DFT results

Crystal  Symmetry  Case  Functional  Remark  Result
ScPt2Zn3  P6/mmm  neutral Sc-on-Zn antisite, 36-atom cell, from the pure elements  HSE  doubtful: it includes the strain energy of another functional's geometry  defect formation energy -0.23 eV
orthorhombic PdNi2(100) surface  Immm, #71  6.5-Å-thick slab  DFT-LDA  -  density of states within about 0.2 eV of the Fermi level 1.867 states/eV per atom; spin polarisation near the Fermi level -74.33 %; largest spin moment on one atom 0.825 μB
triclinic Sn5Ge2Si5  P1, #1  neutral V_Ge defect (next to 2 Si and 2 Sn), 24 atoms per supercell, pure elements as reference  HSE  doubtful: it includes the strain energy of another functional's geometry  defect formation energy 2.58 eV
orthorhombic Cu2GeSSe2  Cmc21, #36  -  HSEsol+SOC  -  calculated smallest direct gap 1.032 eV; hole mass (harmonic mean over directions) 0.379 m_e
Ti2Pt2In  P4/mbm  (100) surface, 11.0 Å film  r2SCAN+SOC  -  surface energy 2.04 J/m2
α-zinc phosphide  P42/nmc, #137  Se_P defect (site 2 of 3), 1 in every 16 substituted  r²SCAN  -  lattice constant a 8.075 Å; lattice constant c 11.31 Å; mean distance from the doped site to its 4 nearest neighbours 2.473 Å; change in volume per atom 0.878 %
monoclinic Pt2NiCuAl6(010) surface  Cm, #8  4.1-Å-thick slab  GAM  -  work function 4.50 eV
chalcopyrite CuBS2  -  Re_Cu defect, 1 in every 8 substituted  N12  doubtful: it includes the strain energy of another functional's geometry  substitution energy 4.34 eV
tetragonal Sc5As4S  I4/m, #87  Sn_As defect, 1 in every 16 substituted  PET-OMat-S (machine-learned potential)  -  substitution energy 2.19 eV
orthorhombic BiAlO3(001) surface  Pcca, #54  14.7-Å-thick slab  GGA-PBEsol  -  calculated band gap 1.90 eV
rhombohedral YSc5InN7  R3m, #160  Mn_Sc defect (site 2 of 5), 1 in every 15 substituted  HSE  doubtful: it includes the strain energy of another functional's geometry  substitution energy 4.20 eV
Al4P3As  Amm2  -  HSE  -  calculated widest gap near the Fermi level 2.069 eV; calculated gap between filled and empty levels 2.069 eV
ZrCo2P2  P-3m1  -  r²SCAN  -  lattice constant a 3.644 Å; lattice constant c 6.049 Å; density 6.471 g/cm³; mean distance to the nearest neighbour 2.274 Å; shortest distance between two atoms 2.172 Å
cubic TiCu2Al  Fm-3m, #225  In_Al defect, 1 in every 8 substituted  r²SCAN  -  density of states within about 0.4 eV of the Fermi level 0.426 states/eV per atom
monoclinic Cu2CdGeSeTe3(010) surface  Cm, #8  4.3-Å-thick slab  N12  -  ionization energy 4.93 eV
tetragonal Sr2Ti2O5  P4/mmm, #123  neutral V_Sr defect (8-fold site), 36-atom supercell  r²SCAN  -  mean outward shift of the defect site's first shell of neighbours 0.073 Å; largest shift of a host atom 0.074 Å
tetragonal Sr4ZnCdGe4O2S12  P-4, #81  -  r²SCAN  -  mean electron mass 0.29 m_e
monoclinic Hf4Pt2NiPdGe4  Cm, #8  -  PET-OMat-S (machine-learned potential)  -  bulk modulus 140 GPa
rhombohedral CaSnO3 (calcium stannate)  R-3, #148  (10-11)-oriented surface, 18.2-Å-thick slab  rigid-ion Morse (force field)  doubtful: the cell isn't fully relaxed  surface energy 1.65 J/m2
AgBSe2  -  neutral Ag_Se defect (3-fold site) in a sheet, 32-atom supercell  HSE12  -  calculated widest gap near the Fermi level 1.161 eV; net spin moment of the cell 1 μB; largest spin moment on one atom 0.181 μB
monoclinic MgCo6Zn6  C2/m, #12  Au_Co defect (site 1 of 2), 1 in every 12 substituted  r²SCAN  doubtful: it includes the strain energy of another functional's geometry  substitution energy 0.15 eV
monoclinic SnGeSSe3  P21/m, #11  -  OFR2  -  hole mass (harmonic mean over directions) 0.460 m_e
monoclinic Ni3Sb2As2(010) surface  P21/c, #14  12.7-Å-thick slab  BLYP  -  work function 4.24 eV
tetragonal Sr3YZn4(110) surface  P4/mmm, #123  5.3-Å-thick slab  vdW-DF-C09  doubtful: it includes the strain energy of another functional's geometry  surface energy 1.07 J/m2
tetragonal Ti3Ru2Pt  P4/mmm, #123  -  PET-OMat-S (machine-learned potential)  -  shear modulus (Hill average) 57.60 GPa; Young's modulus (Hill average) 157.4 GPa; elastic constant C11 274.9 GPa; elastic constant C12 140.8 GPa; elastic constant C13 176.8 GPa; elastic constant C33 227.0 GPa
rhombohedral Ta7Ir6  R-3m, #166  -  PET-OMat-S (machine-learned potential)  -  volume 16.6 Å³/atom
wolframite-type scandium tantalate  -  Lu_Sc defect, 1 in every 4 substituted  r²SCAN  -  substitution energy -0.10 eV
super-Cmcm indium antimonide  -  Ni_In defect (site 1 of 2), 1 in every 12 substituted  HSE  doubtful: the cells may differ in a second way, such as a distortion that only some of them made, so their differences needn't come from the stated change  density of states within about 0.4 eV of the Fermi level 0.332 states/eV per atom
alpha-molybdenum diboride(11-20) surface  P6/mmm, #191  4.5-Å-thick slab  DFT-LDA  -  density of states within about 0.2 eV of the Fermi level 0.566 states/eV per atom
monoclinic Hf3TiP5  Cm, #8  -  r²SCAN  -  mean distance from Ti to its 6 nearest neighbours 2.541 Å; mean distance from Hf to its 6 nearest neighbours 2.589 Å
hexagonal LaPtAs  P-6m2, #187  -  rSCAN  -  density of states within about 0.4 eV of the Fermi level 0.327 states/eV per atom
orthorhombic VAl4O7  Cmcm, #63  neutral O_i defect, 24 atoms per supercell, pure elements as reference  r2SCAN+D3(BJ)-ATM  doubtful: it includes the strain energy of another functional's geometry  defect formation energy -2.56 eV